First-principles data

When the reaction SiF4(g) → SiF3* + F* (dissociative adsorption) at the two atoms of one dimer (bare Ge and bare Ge) on otherwise hydrogen-terminated Ge(001) 2x1 surface (2.56 nm² surface cell) is calculated with rev-vdW-DF2//r²SCAN+rVV10 (remark: r2SCAN+rVV10 missed its lab check on barriers), the Ea (relative to the adsorbed state) is 0.72 eV, the TS energy vs. separated reactants is 0.51 eV, the reverse reaction barrier is 0.89 eV and the effective energy barrier (largest climb from any state to any later state on the path) is 0.72 eV.
We ran HSE06-D3(BJ)//r²SCAN+rVV10 on the ligand transfer F* + AlCl(CH3)2 → Cl* + AlF(CH3)2, which hands Cl to a top In atom (originally bonded to 3 O and 3 F) on fluorinated In2O3(111) surface of the bixbyite phase at a F coverage of 3.4 nm⁻² (1.78 nm² surface cell) (remark: r2SCAN+rVV10 missed its lab check on barriers; a higher saddle may lie on the way; a lower path may exist; the reagent may bind far more strongly at the surface's O; the saddle may be that of another motion) and found that its activation energy Ea, referenced to the adsorbed state is 1.37 eV.
When the reaction Cl(g) + H* → HCl(g) (abstraction by a radical) at a surface C atom at a step's edge on H-covered 4H-SiC(0001) with bilayer steps (2.62 nm² cell) is calculated with RPBE//r²SCAN+rVV10 (remark: r2SCAN+rVV10 missed its lab check on barriers; a barrierless path may exist; a higher saddle may lie on the way; other bonds change too), the activation barrier, largest rise from a minimum to a saddle is 0.76 eV.
When the reaction N-H* + SiMe2(OMe)2 → N-SiMe2(OMe)* + MeOH (first ligand exchange) on β-Si3N4(0001) terminated with 6.0 NH2 and 6.0 NH groups per nm² (1.50 nm² supercell) is calculated with HSE06-D3(BJ)//r²SCAN+rVV10 (remark: r2SCAN+rVV10 missed its lab check on barriers; a higher saddle may lie on the way), the forward barrier from the adsorbed state is 1.18 eV, the energy of the transition state with respect to the infinitely separated reactants is 0.57 eV, the backward activation energy from the adsorbed product complex is 1.03 eV and the overall barrier for reaction and desorption, taken as the largest uphill energy difference from any earlier to any later state is 1.18 eV.
We ran ωB97M-V//r²SCAN+rVV10 with a CCSD(T) cluster correction on the reaction Si2H6(g) + Cl* → SiH3* + SiH3Cl(g) (exchange with a surface group; the two bonds swap partners) at a surface Sn atom next to Ge on chlorine-terminated Ge(001)-2×1 surface (2.56 nm² surface cell) (remark: not checked against measurements) and found that its Ea (relative to the adsorbed state) is 2.28 eV, its TS energy vs. separated reactants is 1.86 eV, its backward barrier from the adsorbed products is 2.89 eV and its energetic span of the reaction path, desorption included (largest rise from any state to a later one) is 2.28 eV.
We ran RPBE//r²SCAN+rVV10 on the reaction WF5* → WF4* + F* (further dissociation; following WF6 → WF5* + F*; the grafted W is bonded to four Ta of the surface) on clean Ta(110) (1.23 nm² surface cell) (remark: not checked against measurements; its electronic state is in doubt; the starting surface has a lower form) and found that its activation barrier is 0.52 eV.
When the etch step SF6(g) → 2 F (each on 1 Si) + SF4 (near the surface, with no covalent bond to it), with the surface's Si-Si parted (SF6 breaking its S-F bond) on adsorbate-free Si(111) 2×2 reconstruction with adatoms and rest atoms (1.54 nm² surface cell) is calculated with HSE06-D3(BJ)//r²SCAN+rVV10 (remark: not checked against measurements), the activation energy Ea, referenced to the adsorbed state is 0.97 eV, the ETS relative to the separated reactants is 0.70 eV, the Ea,rev is 4.95 eV and the overall activation barrier (maximum energy increase from any state to a subsequent one) is 0.97 eV.
When the etch step (*O)3Si(OH) + HF(g) + HF(g) → (*O)2SiF(OH) + *OH + HF(g) (HF breaking the Si-O back bond, with a second HF as the proton's relay) on amorphous SiO2 surface with OSiMe3 and OH coverages of 2.1 and 2.1 nm⁻², respectively (scission of the 1.60 Å bond at the Si with starting Si-O bonds of 1.60, 1.61, 1.62 and 1.65 Å, in-plane cell area 1.45 nm²) is calculated with r²SCAN+rVV10 (remark: this method missed its lab check on barriers; a higher saddle may lie on the way; one patch of a glass that a learned potential made; one site of one small amorphous model), the forward barrier from the adsorbed state is 1.43 eV, the ETS (relative to separated reactants) is 0.26 eV and the backward barrier from the surface-bound products is 0.32 eV.
When the reaction CH3* + H* → CH4(g) (recombinative desorption) at two bonded surface atoms (Ga-CH3 and N-H) on otherwise uncovered (10-10) surface of Al0.5Ga0.5N (1.27 nm² surface cell) is calculated with ωB97M-V//r²SCAN+rVV10 (remark: r2SCAN+rVV10 missed its lab check on barriers; one random arrangement of the alloy), the activation barrier is 2.57 eV and the backward barrier from the adsorbed products is 1.15 eV.
When the reaction O-H* + LaCp3 → O-La(C5H5)2* + CpH (first ligand exchange) on hydroxylated hexagonal La2O3(0001) (10.0 OH nm⁻²) (1.20 nm² surface cell) is calculated with HSE06-D3(BJ)//r²SCAN+rVV10 (remark: r2SCAN+rVV10 missed its lab check on barriers; a barrierless path may exist; a higher saddle may lie on the way), the Ea (relative to the adsorbed state) is 0.68 eV, the TS energy vs. separated reactants is -1.71 eV, the backward barrier from the adsorbed products is 0.20 eV and the energetic span of the reaction path, desorption included (largest rise from any state to a later one) is 1.21 eV.
When the ligand transfer F* + HCOOH → HCOO* + HF, which hands HCOO to a top Hf atom (originally bonded to 6 F) on HfF4(100) (1.52 nm² surface cell) is calculated with ωB97M-V//r²SCAN+rVV10 (remark: r2SCAN+rVV10 missed its lab check on barriers), the activation energy Ea, referenced to the adsorbed state is 1.26 eV, the ETS relative to the separated reactants is -0.47 eV and the backward barrier from the adsorbed product state is 0.68 eV.
When the reaction O-H* + O-Ta(NtBu)(NEt2)2* → (O)2Ta(NtBu)(NEt2)* + HNEt2 (later ligand exchange; following O-H* + Ta(NtBu)(NEt2)3 → O-Ta(NtBu)(NEt2)2* + HNEt2; the grafted Ta is bonded to two O of the surface) on amorphous InGaZnO4 with 6.9 OH per nm² (1.16 nm² cell) is calculated with RPBE//r²SCAN+rVV10 (remark: r2SCAN+rVV10 missed its lab check on barriers; a higher saddle may lie on the way; a lower path may exist; one patch of a glass that a learned potential made), the activation barrier is 0.76 eV, the backward barrier from the adsorbed products is 0.01 eV and the energetic span of the reaction path, desorption included (largest rise from any state to a later one) is 0.76 eV.
When the etch step (*N)(*O)2Si(OH) + H2O(g) → (*O)2Si(OH)2 + *NH (H2O breaking the Si-N back bond, with a neighbouring group of the surface as the proton's relay) on amorphous Si2N2O with surface concentrations [NH2] = 1.7 nm⁻², [OH] = 3.4 nm⁻² and [NH] = 3.4 nm⁻² (initial d(Si-O) = 1.62, 1.63, 1.63 Å and d(Si-N) = 1.71 Å at the reacting Si, 1.71 Å bond broken, cell area 1.18 nm²) is calculated with r²SCAN+rVV10 (remark: this method missed its lab check on barriers; a higher saddle may lie on the way; a lower path may exist; its edge-sharing tetrahedra may be unusually reactive; one patch of a glass that a learned potential made; one site of one small amorphous model; the surface is metastable, as it has a lower form), the forward barrier from the adsorbed state is 1.28 eV, the ETS (relative to separated reactants) is 0.27 eV and the activation energy of the reverse reaction is 0.71 eV.
When the etch step *InCl + HCl(g) → *InCl-Cl + H (on 1 P), where Cl is shared with In (HCl splitting its H-Cl bond; once the site has reacted with 1 HCl) on bare InP(110) (1.47 nm² cell) is calculated with ωB97M-V//r²SCAN+rVV10 (remark: not checked against measurements; a higher saddle may lie on the way; the saddle covers only a later part of the step), the activation barrier relative to the initial state is 0.84 eV and the ETS relative to the separated reactants is -0.71 eV.
We ran PBE0-D3(BJ) on r²SCAN+rVV10 geometries on the reaction Ge-Se + NH3 → Ge-NH2 + H-Se of one molecule with one Ge-Se bond in a-GeSe (for cleavage of one representative 2.4 Å bond between the attacked Ge, bound to 2 Se and 2 Ge, and the leaving Se, bridging 2 Ge at 96°) (remark: barely checked against measurements; a learned potential made the glass; other bonds change too; probably about 0.2 eV too low, to judge by coupled cluster on molecules; the highest of 2 saddles; includes the molecule's move from another atom, where it may react more easily; the attacked bond doesn't fully break) and found that its ΔE‡ relative to the molecule's lowest minimum beside the bond is 2.03 eV.
When the reaction Se (adatom) + Si (top layer) → Se (top layer) + Si (adatom) (an adatom's exchange into the top layer) on clean Si0.5Ge0.5(001)-(2×1) surface, pseudomorphically strained to Si (−2.0% strain) (2.36 nm² surface cell) is calculated with HSE06-D3(BJ)//r²SCAN+rVV10 (remark: not checked against measurements; one random arrangement of the alloy), the activation barrier is 1.71 eV and the reverse reaction barrier is 1.27 eV.